{"compound": "monoclinic WMo3", "space_group": "Cm", "method": "r2SCAN meta-GGA", "electrons per atom (filled shells, W 5d)": 4.8, "band centre from the Fermi level (filled shells, W 5d) [eV]": -3.09, "electrons per atom (filled shells, Mo 4d)": 5.2, "band centre from the Fermi level (filled shells, Mo 4d) [eV]": -3.02}
{"compound": "monoclinic C9H6N2O3", "space_group": "P2_1/c", "method": "r2SCAN+rVV10 shifted to the HSE06 gap", "refractive index at long wavelengths": 1.93, "electronic permittivity": 3.72, "refractive index at 589 nm": 2.03, "birefringence at long wavelengths": 0.372, "birefringence at 589 nm": 0.456, "Abbe number": 10}
{"compound": "rhombohedral BaSr2Ag2Sn2", "space_group": "R-3m", "method": "r2SCAN meta-GGA", "nearest neighbours (Ag–Sn) [Å]": 2.92, "nearest neighbours (Sr–Sn) [Å]": 3.27, "nearest neighbours (Ba–Ag) [Å]": 3.72}
{"compound": "fcc zirconium", "method": "r2SCAN meta-GGA", "absorption of a small sphere in water (400 to 700 nm) [μm²/μm³]": 15, "absorption of a small sphere in water (700 to 1350 nm) [μm²/μm³]": 4.8}
{"compound": "monoclinic KSn(CO3)(PO4)", "space_group": "P2_1", "method": "r2SCAN meta-GGA", "field gradient Vzz (C) [×10²¹ V/m²]": 2.71, "field gradient's asymmetry (C)": 0.68, "field gradient Vzz (P) [×10²¹ V/m²]": -0.73, "field gradient's asymmetry (P)": 0.43}
{"compound": "Sc8CO3N4", "space_group": "R-3m", "method": "r2SCAN meta-GGA", "wavelength (dip in reflectance) [nm]": 700, "reflectance (dip in reflectance) [%]": 5}
{"compound": "orthorhombic ScTi4N6", "space_group": "Cmcm", "method": "r2SCAN meta-GGA", "interband ε2 (0.5 eV)": 12, "interband ε2 (0.75 eV)": 16, "interband ε2 (1 eV)": 9.5, "interband ε2 (1.25 eV)": 5.0, "interband ε2 (1.5 eV)": 2.4, "interband ε2 (2 eV)": 2.4}
{"compound": "triclinic C18H32N8O2", "space_group": "P-1", "method": "r2SCAN + spin-orbit coupling", "r2SCAN gap with the coupling [eV]": 2.70}
{"compound": "orthorhombic Ca2LaGa3", "space_group": "Cmmm", "method": "r2SCAN meta-GGA", "width of hyperbolic range [eV]": 0.00, "mean interband ε2 from 800 to 2500 nm": 33}
{"compound": "orthorhombic yttrium oxycarbonate", "space_group": "Cmcm", "method": "r2SCAN meta-GGA", "electron mass (along a) [m_e]": 0.88, "electron mass (along b) [m_e]": 0.93, "electron mass (along c) [m_e]": 2.5}
{"compound": "monoclinic K3(AsF6)Cl2", "space_group": "C2/m", "method": "r2SCAN shifted to the HSE06 gap", "refractive index at long wavelengths": 1.44, "electronic permittivity": 2.08, "refractive index at 589 nm": 1.45, "birefringence at long wavelengths": 0.011, "birefringence at 589 nm": 0.012, "Abbe number": 60}
{"compound": "La2In2Sn", "space_group": "Cmcm", "method": "r2SCAN meta-GGA", "formation energy [eV/atom]": -0.8}
{"compound": "K2Li2CeSe4", "space_group": "C2/m", "method": "r2SCAN+rVV10 shifted to the HSE06 gap", "refractive index at 589 nm (nearly perpendicular to the ab plane)": 2.48, "refractive index at 589 nm (at 5° from a)": 2.73, "refractive index at 589 nm (along b)": 2.84}
{"compound": "monoclinic Fe2AsSe3", "space_group": "Pm", "method": "r2SCAN meta-GGA", "field gradient Vzz (As) [×10²¹ V/m²]": 23.2, "field gradient's asymmetry (As)": 0.49, "quadrupole coupling size (As) [MHz]": 175, "highest NQR line (As) [MHz]": 90.8}
{"compound": "soluble anhydrite (calcium sulfate)", "space_group": "P6_422", "method": "r2SCAN meta-GGA", "distance to the next valence band [eV]": 0.13}
{"compound": "Ba9In3O2", "space_group": "P-3m1", "method": "r2SCAN meta-GGA", "formation energy [eV/atom]": -1.1}